Calculated properties

Formula & Case & Theory & Remark & Interaction potential at an internuclear distance of 1.8 Å [eV] & Interaction potential at an internuclear distance of 2 Å [eV] \\
\hline
an isolated pair of neutral V and Cu atoms & lowest electronic state found, relative to the separate atoms & scalar-relativistic Hartree-Fock & not checked against measurements & 3.675 & 1.704 \\